Relaxed structures from a DFT study of Cu on In's site at the P core of the Lomer edge dislocation in InP (F-43m)

They can include metastable forms and reference structures, such as a clean host or a free molecule. Learned potentials proposed many of the starting structures, and made any amorphous part.

The defect in the dipole's cell (CuIn279P280, net moment 2 μB), relaxed in r2SCAN:
560
Lattice="20.6708 -20.9767 -2.0937 20.6722 20.9767 2.0832 0 0 16.707" pbc="T T T"
In 13.089 -12.507 -0.061
In 20.687 -18.757 -0.006
P 22.851 -17.256 -0.006
P 18.708 -17.211 -0.005
In 21.244 -12.776 -0.008
In 25.387 -12.801 -0.008
In 17.184 -12.655 -0.012
P 23.334 -11.265 -0.008
P 27.547 -11.346 -0.008
P 19.263 -11.207 -0.007
P 11.022 -11.084 0.006
P 15.192 -11.131 -0.015
In 8.948 -6.937 -0.003
In 13.096 -6.937 -0.004
In 17.182 -6.839 -0.004
In 21.197 -6.742 -0.006
In 25.356 -6.732 -0.007
In 29.583 -6.646 -0.008
In 33.805 -6.646 -0.008
P 11.022 -5.55 -0.002
P 6.943 -5.43 -0.001
P 15.101 -5.429 -0.003
P 19.115 -5.229 -0.005
P 23.231 -5.225 -0.006
P 27.414 -5.173 -0.007
P 35.974 -5.173 -0.009
P 31.694 -5.058 -0.008
In 9.541 -1.367 0
In 12.504 -1.367 -0.002
In 1.57 -0.764 0
In 5.727 -0.833 -0.001
In 16.317 -0.832 -0.004
In 20.475 -0.764 -0.005
In 24.695 -0.728 -0.006
In 38.694 -0.728 -0.01
In 28.991 -0.63 -0.008
In 34.398 -0.63 -0.009
P 31.698 4.577 1.898
In 29.628 8.47 2.022
P 20.227 -20.207 2.082
In 23.115 -15.78 2.083
In 18.988 -15.744 2.082
P 25.277 -14.312 2.08
P 21.101 -14.25 2.082
P 17.107 -14.082 2.082
In 19.283 -9.759 2.08
In 23.356 -9.76 2.08
In 27.545 -9.792 2.08
In 11.022 -9.697 2.088
In 15.2 -9.726 2.071
P 8.922 -8.325 2.091
P 13.123 -8.325 2.089
P 17.249 -8.267 2.079
P 25.445 -8.255 2.08
P 21.303 -8.222 2.081
P 29.62 -8.204 2.08
In 11.022 -4.197 2.114
In 7.046 -4.019 2.085
In 14.996 -4.018 2.083
In 18.896 -3.767 2.084
In 23.017 -3.737 2.082
In 27.268 -3.656 2.081
In 36.12 -3.656 2.079
In 31.694 -3.504 2.081
P 9.102 -2.605 2.145
P 12.941 -2.604 2.144
P 5.261 -2.267 2.087
P 16.782 -2.266 2.084
P 20.875 -2.22 2.083
P 25.046 -2.206 2.081
P 38.342 -2.206 2.078
P 29.368 -2.112 2.08
P 34.021 -2.113 2.079
In 8.521 2.022 2.099
In 13.524 2.022 2.097
In 4.207 2.193 2.092
In 17.838 2.193 2.088
In 22.03 2.219 2.082
In 26.143 2.264 2.077
In 37.248 2.264 2.075
In 29.982 2.812 2.079
In 33.41 2.809 2.082
P 11.023 3.228 2.091
P 6.466 3.611 2.083
P 15.58 3.61 2.081
P 19.866 3.72 2.084
P 24.01 3.765 2.083
P 27.844 4.086 2.073
P 35.547 4.084 2.073
In 8.942 8.02 2.087
In 13.104 8.02 2.086
In 17.33 8.175 2.083
In 21.474 8.2 2.08
In 25.533 8.322 2.074
P 11.023 9.612 2.086
P 15.169 9.631 2.084
P 19.383 9.71 2.082
P 23.454 9.77 2.08
P 27.524 9.846 2.07
In 25.534 14.137 2.082
In 17.361 14.244 2.084
In 21.52 14.234 2.083
P 23.601 15.747 2.083
P 19.485 15.752 2.083
In 31.695 5.752 4.078
In 20.695 -18.761 4.172
P 22.855 -17.255 4.171
P 18.723 -17.21 4.171
In 21.253 -12.773 4.17
In 25.392 -12.8 4.169
In 17.199 -12.651 4.17
In 13.118 -12.469 4.16
P 23.341 -11.262 4.169
P 27.55 -11.344 4.169
P 19.274 -11.201 4.171
P 11.022 -11.094 4.176
P 15.219 -11.109 4.171
In 8.939 -6.936 4.183
In 13.106 -6.936 4.182
In 17.18 -6.843 4.167
In 21.198 -6.743 4.17
In 25.356 -6.733 4.169
In 29.583 -6.647 4.169
In 33.805 -6.647 4.168
P 11.022 -5.569 4.205
P 6.938 -5.428 4.177
P 15.106 -5.428 4.175
P 19.115 -5.234 4.17
P 23.232 -5.225 4.17
P 27.414 -5.174 4.168
P 35.974 -5.174 4.167
P 31.694 -5.06 4.168
In 9.652 -1.195 4.216
In 12.389 -1.193 4.215
In 1.562 -0.764 4.178
In 5.715 -0.838 4.183
In 16.329 -0.838 4.18
In 20.483 -0.764 4.173
In 24.697 -0.729 4.168
In 38.691 -0.729 4.165
In 28.984 -0.633 4.167
In 34.406 -0.634 4.166
P 7.929 0.63 4.179
P 14.115 0.63 4.177
P 3.749 0.744 4.177
P 18.295 0.744 4.173
P 22.489 0.769 4.17
P 26.708 0.831 4.168
P 36.68 0.831 4.165
P 30.582 1.39 4.171
P 32.808 1.388 4.172
In 11.023 4.824 4.183
In 6.654 5.109 4.174
In 15.392 5.109 4.172
In 19.602 5.197 4.172
In 23.73 5.233 4.17
In 27.721 5.515 4.161
In 35.669 5.515 4.16
P 8.918 6.452 4.175
P 13.127 6.452 4.174
P 17.439 6.664 4.171
P 21.617 6.726 4.171
P 25.61 6.895 4.168
P 29.618 7.13 4.154
P 33.772 7.13 4.154
In 11.023 11.177 4.174
In 15.172 11.184 4.172
In 19.361 11.215 4.17
In 23.433 11.218 4.167
In 27.516 11.251 4.156
P 17.272 12.721 4.171
P 25.467 12.71 4.165
P 13.097 12.773 4.173
P 21.414 12.754 4.17
In 19.7 17.24 4.172
In 23.82 17.21 4.171
P 21.842 18.757 4.171
P 31.695 4.485 6.238
In 29.599 8.507 6.243
P 20.228 -20.209 6.26
In 23.116 -15.779 6.259
In 18.994 -15.743 6.26
P 25.276 -14.307 6.259
P 21.104 -14.247 6.26
P 17.113 -14.081 6.26
In 19.29 -9.756 6.26
In 23.36 -9.76 6.259
In 27.546 -9.792 6.258
In 11.022 -9.7 6.264
In 15.214 -9.716 6.264
P 8.918 -8.333 6.269
P 13.126 -8.333 6.269
P 17.26 -8.258 6.26
P 25.448 -8.254 6.258
P 21.309 -8.22 6.259
P 29.62 -8.204 6.257
In 11.022 -4.13 6.271
In 7.056 -4.011 6.266
In 14.989 -4.011 6.264
In 18.9 -3.771 6.261
In 23.02 -3.738 6.259
In 27.268 -3.658 6.257
In 36.121 -3.659 6.256
In 31.694 -3.506 6.257
P 9.073 -2.58 6.273
P 12.972 -2.58 6.271
P 5.251 -2.274 6.266
P 16.794 -2.274 6.263
P 20.88 -2.224 6.259
P 25.049 -2.205 6.257
P 38.339 -2.206 6.254
P 29.368 -2.113 6.255
P 34.021 -2.114 6.255
In 8.503 2.024 6.271
In 13.542 2.024 6.269
In 4.206 2.189 6.267
In 17.84 2.189 6.263
In 22.021 2.216 6.26
In 26.118 2.255 6.257
In 37.271 2.255 6.254
In 29.927 2.766 6.258
In 33.463 2.766 6.258
P 11.023 3.218 6.264
P 6.457 3.619 6.265
P 15.589 3.619 6.263
P 19.862 3.721 6.261
P 23.994 3.766 6.259
P 27.817 4.078 6.254
P 35.572 4.078 6.253
In 8.943 8.02 6.264
In 13.103 8.02 6.263
In 17.324 8.176 6.259
In 21.464 8.203 6.258
In 25.518 8.325 6.255
P 11.023 9.612 6.262
P 15.166 9.633 6.261
P 19.375 9.713 6.259
P 23.443 9.775 6.258
P 27.498 9.867 6.256
In 25.536 14.133 6.253
In 17.361 14.243 6.26
In 21.519 14.233 6.259
P 23.601 15.743 6.257
P 19.484 15.751 6.259
In 20.695 -18.761 8.348
P 22.855 -17.255 8.348
P 18.723 -17.209 8.348
In 21.253 -12.772 8.349
In 25.392 -12.8 8.349
P 23.341 -11.262 8.348
P 27.55 -11.344 8.347
P 19.274 -11.2 8.349
In 13.099 -6.921 8.349
In 21.2 -6.743 8.349
In 25.357 -6.734 8.347
In 29.583 -6.647 8.346
In 33.805 -6.647 8.345
P 15.112 -5.431 8.349
P 23.235 -5.225 8.348
P 27.415 -5.174 8.346
P 35.973 -5.174 8.345
P 31.694 -5.06 8.346
In 20.483 -0.767 8.348
In 24.695 -0.732 8.347
In 38.693 -0.732 8.344
In 28.978 -0.643 8.346
In 34.411 -0.643 8.345
P 18.296 0.742 8.349
P 22.488 0.767 8.348
P 26.706 0.829 8.347
P 36.683 0.83 8.344
P 30.579 1.38 8.345
P 32.81 1.381 8.345
In 19.6 5.198 8.349
In 23.723 5.233 8.347
In 27.706 5.506 8.346
In 35.682 5.506 8.345
In 31.694 5.814 8.345
P 17.441 6.669 8.35
P 21.613 6.729 8.348
P 25.604 6.896 8.346
P 29.595 7.137 8.346
P 33.793 7.137 8.346
In 15.171 11.184 8.35
In 19.357 11.216 8.349
In 23.427 11.221 8.347
In 27.502 11.261 8.349
P 17.269 12.722 8.349
P 25.456 12.718 8.346
P 21.408 12.756 8.348
In 19.697 17.239 8.348
In 23.817 17.206 8.349
P 21.837 18.753 8.348
In 17.201 -12.654 8.352
In 13.118 -12.469 8.366
P 11.022 -11.095 8.35
P 15.221 -11.114 8.353
In 8.945 -6.921 8.35
In 17.182 -6.845 8.354
P 11.022 -5.544 8.35
P 6.932 -5.431 8.351
P 19.119 -5.235 8.351
In 9.655 -1.212 8.353
In 12.393 -1.215 8.352
In 1.563 -0.766 8.353
In 5.719 -0.839 8.353
In 16.326 -0.838 8.35
P 7.934 0.623 8.353
P 14.111 0.623 8.351
P 3.75 0.741 8.353
In 11.023 4.818 8.351
In 6.651 5.115 8.353
In 15.395 5.114 8.35
P 8.919 6.451 8.352
P 13.126 6.451 8.351
In 11.023 11.176 8.351
P 13.097 12.773 8.35
P 20.226 -20.206 10.438
In 23.114 -15.779 10.436
In 18.987 -15.744 10.438
P 25.277 -14.312 10.438
P 21.1 -14.249 10.437
P 17.107 -14.082 10.441
In 19.284 -9.758 10.441
In 23.356 -9.76 10.438
In 27.545 -9.793 10.436
In 11.022 -9.694 10.437
P 8.918 -8.328 10.432
P 13.126 -8.327 10.431
P 17.25 -8.267 10.444
P 25.445 -8.255 10.436
P 21.304 -8.222 10.438
P 29.62 -8.204 10.435
In 11.022 -4.132 10.431
In 7.057 -4.013 10.438
In 14.989 -4.014 10.437
In 18.901 -3.767 10.436
In 23.021 -3.737 10.436
In 27.268 -3.658 10.435
In 36.12 -3.658 10.434
In 31.694 -3.505 10.434
P 9.073 -2.58 10.432
P 12.972 -2.582 10.431
P 5.252 -2.275 10.439
P 16.793 -2.275 10.436
P 20.882 -2.221 10.437
P 25.049 -2.205 10.437
P 38.338 -2.205 10.434
P 29.368 -2.113 10.436
P 34.021 -2.113 10.435
In 8.503 2.024 10.435
In 13.542 2.024 10.433
In 4.206 2.19 10.44
In 17.84 2.19 10.436
In 22.021 2.216 10.436
In 26.118 2.255 10.437
In 37.271 2.256 10.434
In 29.926 2.766 10.432
In 33.462 2.767 10.432
P 11.023 3.219 10.438
P 6.456 3.619 10.441
P 15.589 3.619 10.438
P 19.862 3.721 10.437
P 23.993 3.767 10.436
P 27.816 4.078 10.438
P 35.572 4.079 10.437
In 8.942 8.02 10.439
In 13.103 8.02 10.438
In 17.324 8.176 10.44
In 21.464 8.204 10.438
In 25.515 8.323 10.438
In 29.598 8.507 10.449
P 11.023 9.612 10.439
P 15.166 9.633 10.439
P 19.375 9.714 10.439
P 23.442 9.776 10.437
P 27.495 9.863 10.438
In 25.534 14.133 10.439
In 17.36 14.243 10.439
In 21.516 14.233 10.438
P 23.597 15.742 10.438
P 19.482 15.752 10.438
In 15.202 -9.727 10.45
P 31.694 4.486 10.453
In 20.687 -18.757 12.526
P 22.851 -17.257 12.524
P 18.708 -17.211 12.525
In 21.243 -12.775 12.528
In 25.387 -12.801 12.526
In 17.183 -12.654 12.534
P 23.333 -11.265 12.526
P 27.547 -11.345 12.524
P 19.262 -11.206 12.529
P 11.021 -11.083 12.517
P 15.19 -11.131 12.539
In 8.941 -6.937 12.523
In 13.103 -6.936 12.522
In 17.182 -6.839 12.528
In 21.198 -6.742 12.525
In 25.356 -6.733 12.524
In 29.583 -6.647 12.523
In 33.805 -6.647 12.522
P 11.022 -5.567 12.5
P 6.939 -5.428 12.528
P 15.105 -5.428 12.527
P 19.117 -5.231 12.526
P 23.233 -5.225 12.525
P 27.414 -5.174 12.524
P 35.974 -5.174 12.522
P 31.694 -5.059 12.522
In 9.655 -1.198 12.49
In 12.389 -1.197 12.488
In 1.561 -0.763 12.529
In 5.717 -0.838 12.522
In 16.328 -0.838 12.519
In 20.483 -0.763 12.524
In 24.697 -0.729 12.526
In 38.691 -0.728 12.523
In 28.983 -0.633 12.525
In 34.405 -0.633 12.524
P 7.931 0.628 12.525
P 14.114 0.628 12.523
P 3.749 0.744 12.529
P 18.295 0.744 12.525
P 22.489 0.77 12.526
P 26.708 0.831 12.525
P 36.68 0.832 12.522
P 30.582 1.388 12.519
P 32.808 1.389 12.519
In 11.023 4.824 12.519
In 6.653 5.109 12.531
In 15.392 5.109 12.528
In 19.602 5.197 12.526
In 23.729 5.232 12.526
In 27.719 5.515 12.531
In 35.669 5.515 12.53
P 8.918 6.452 12.528
P 13.127 6.452 12.527
P 17.439 6.665 12.529
P 21.616 6.727 12.526
P 25.609 6.894 12.527
P 29.616 7.13 12.537
P 33.77 7.13 12.537
In 11.023 11.177 12.528
In 15.172 11.184 12.528
In 19.361 11.216 12.528
In 23.432 11.219 12.528
In 27.513 11.251 12.534
P 17.271 12.721 12.528
P 25.465 12.711 12.53
P 13.097 12.773 12.528
P 21.412 12.755 12.527
In 19.696 17.24 12.526
In 23.815 17.21 12.524
P 21.835 18.756 12.525
In 13.087 -12.507 12.586
In 31.693 5.753 12.613
P 20.233 -20.209 14.614
In 23.093 -15.778 14.613
In 18.936 -15.74 14.614
P 21.067 -14.255 14.613
P 25.263 -14.314 14.612
P 17.032 -14.092 14.615
In 19.285 -9.757 14.615
In 23.356 -9.76 14.613
In 27.545 -9.792 14.612
In 11.022 -9.707 14.615
In 15.208 -9.717 14.615
P 8.922 -8.328 14.615
P 13.121 -8.328 14.614
P 17.255 -8.26 14.616
P 25.445 -8.255 14.612
P 21.304 -8.221 14.613
P 29.62 -8.204 14.611
In 11.022 -4.195 14.591
In 7.046 -4.019 14.62
In 14.999 -4.018 14.618
In 18.896 -3.767 14.614
In 23.017 -3.737 14.613
In 27.268 -3.656 14.612
In 36.12 -3.656 14.61
In 31.694 -3.504 14.61
P 9.101 -2.604 14.563
P 12.943 -2.604 14.561
P 5.261 -2.266 14.618
P 16.784 -2.266 14.615
P 20.875 -2.22 14.614
P 25.046 -2.205 14.613
P 38.342 -2.205 14.61
P 29.368 -2.112 14.611
P 34.021 -2.112 14.61
In 8.521 2.021 14.605
In 13.524 2.021 14.603
In 4.208 2.193 14.614
In 17.838 2.193 14.61
In 22.03 2.22 14.614
In 26.142 2.264 14.617
In 37.247 2.264 14.614
In 29.981 2.81 14.61
In 33.408 2.811 14.61
P 11.023 3.228 14.611
P 6.466 3.61 14.621
P 15.579 3.61 14.619
P 19.865 3.72 14.614
P 24.009 3.764 14.613
P 27.843 4.085 14.619
P 35.546 4.085 14.618
In 8.942 8.021 14.616
In 13.104 8.02 14.615
In 17.33 8.176 14.616
In 21.473 8.201 14.617
In 25.532 8.322 14.621
P 11.023 9.612 14.616
P 15.169 9.631 14.616
P 19.383 9.711 14.616
P 23.454 9.771 14.616
P 27.522 9.848 14.623
In 25.534 14.138 14.614
In 17.361 14.243 14.615
In 21.519 14.235 14.614
P 23.599 15.746 14.613
P 19.484 15.752 14.615
In 29.624 8.472 14.669
P 31.694 4.577 14.793
P 7.995 0.613 16.706
P 14.05 0.613 16.704
P 3.763 0.749 16.706
P 18.282 0.748 16.703
P 22.483 0.768 16.702
P 26.708 0.826 16.7
P 36.681 0.827 16.698
P 30.582 1.388 16.699
P 32.808 1.389 16.699
In 11.023 4.824 16.705
In 6.646 5.113 16.706
In 15.399 5.113 16.703
In 19.624 5.198 16.702
In 23.782 5.236 16.701
In 27.849 5.548 16.699
In 35.541 5.547 16.699
Cu 31.693 5.735 16.699
P 8.915 6.452 16.705
P 13.13 6.452 16.704
P 17.453 6.663 16.703
P 21.65 6.721 16.702
P 25.685 6.884 16.701
P 29.86 7.037 16.698
P 33.528 7.034 16.7
In 11.023 11.177 16.705
In 15.172 11.184 16.704
In 19.36 11.216 16.703
In 23.431 11.219 16.702
In 27.507 11.26 16.701
P 17.272 12.721 16.703
P 25.46 12.718 16.702
P 13.097 12.773 16.704
P 21.412 12.756 16.702
In 19.7 17.24 16.702
In 23.821 17.21 16.701
P 21.842 18.757 16.702
